| Crystal | Symmetry | Method | Enthalpy of mixing ΔH<sub>mix</sub> from the P1 end members Sb<sub>2</sub>SnSe<sub>5</sub> and Sb<sub>2</sub>SnTe<sub>5</sub> [meV atom⁻¹] |
|---|---|---|---|
| Sb<sub>2</sub>SnTeSe<sub>4</sub> | P1, No. 1 | rev-vdW-DF2 | 4.988 |